Simulation summary

trigonal LN, Au interstitial defect (Au_i), in the growth that favours it most, with chemical potentials relative to the elements of 0 eV for Au by r2SCAN with HSE06 band edges (remark: a lower state may be missing; not checked against measurements) -> charge-state +2 formation energy (E_F at the VB maximum) -1.36 eV